Computed values

With ωB97M-V//ωB97X-D3(BJ), we obtain for the gas-phase dissociative ionization e⁻ + InCpMe → InMe⁺ + Cp + 2 e⁻ (remark: not checked against measurements) a thermochemical threshold energy at 0 K of 8.56 eV. With ωB97X-D3(BJ), we obtain for gaseous CuO⁻ (singlet, anion of: copper monoxide) a zero-point energy of 0.045 eV and a harmonic wavenumber of 732 cm-1. With r2SCAN, we obtain for an In atom (bonded to 5 O; 3.42 Å from the defect) at an O vacancy (charge +2; the missing O was bonded to 3 In; nearest metals In at 1.7 Å, In at 2.3 Å, In at 2.4 Å, In at 3.1 Å and In at 3.3 Å) in a-InGaZnO (In:Ga:Zn = 10:1:1) (remark: such values missed their lab check, which had only other elements; a learned potential made the glass; includes a lasting rearrangement of the glass) a quadrupole coupling C_Q of ¹¹⁵In of 132 MHz and a field-gradient asymmetry η of 0.88. With B3LYP-D4/C-PCM with no outer waters, we obtain for [SnCl4(OH)2]2- (solvent: water) (octahedral coordination, spin singlet) a O-H bond length of the most positive H of 0.971 Å, a zero-point energy of 77.6 kJ/mol and a coordination number of Sn of 6. Calculations on the reaction APTES → SiC9H23NO3(H)* (in which the surface's O-H bond parts, with what it took from the surface in brackets; APTES = (3-aminopropyl)triethoxysilane) on amorphous SiO2 with 4.1 OH/nm² (A = 1.45 nm², P = 10 Pa) with transition-state theory on HSE06-D3(BJ)//r2SCAN+rVV10 (remark: r2SCAN+rVV10 missed its lab check on sticking probabilities; no saddle was found; one patch of a glass that a learned potential made; the product can fall back, so it assumes a further step that takes 1 s; the slab has a lower form) yield a log10 of the net rate per site in s⁻¹, ignoring competing reactions (150 °C) of 4.2, a log10 of the net rate per site in s⁻¹, ignoring competing reactions (250 °C) of 0.9, a log10 of the net rate per site in s⁻¹, ignoring competing reactions (350 °C) of -2.1 and a log10 of the net rate per site in s⁻¹, ignoring competing reactions (450 °C) of -4.2. Calculations on P-doped 2H-WSe2 (P63/mmc, 6.25% of Se sites substituted, 2.0×10²¹ cm⁻³) (bulk layered host at its undoped r2SCAN+rVV10 lattice constants, regularly spaced neutral dopants, without spin-orbit effects) with HSE06 on r2SCAN+rVV10 geometries (remark: not checked against measurements) yield a Fermi level below the valence band edge (undoped host with as many holes in rigid bands) of 0.462 eV and a density of states at the Fermi level (undoped host with as many holes in rigid bands) of 1.1e+22 per eV per cm³. Calculations on As on Sn's site in rutile SnO2 (space group P42/mnm) (charge +1, no free-carrier scattering, 1e20 defects/cm³, averaged over directions) with PBEsol (partly with r2SCAN force constants) + T-matrix and Boltzmann transport (remark: the same calculation in r2SCAN missed its lab check on dopants that give free carriers; the defect's scattering is probably a little low) yield a lattice thermal conductivity at 200 K of 51.3 W/(m K), a lattice thermal conductivity at 400 K of 24.2 W/(m K) and a lattice thermal conductivity at 600 K of 15.7 W/(m K). Calculations on an additional Cl atom in a-Ti35Si22N43 (in one cell, at the highest saddle of the easiest endless path, with nearby atoms Si 2.52, Ti 2.54, N 2.60, Si 2.61, Ti 2.61, Ti 2.62, N 2.64, N 2.81, N 2.87, Ti 3.02 Å away) with r2SCAN (remark: a learned potential made the glass) yield a Bader charge of Cl of -0.76 e, a rough partial volume of Cl of 8.2 Å³, a change in the cell's magnetic moment on adding Cl of 0.03 μB and a largest displacement of a host atom (one of N) of 0.86 Å.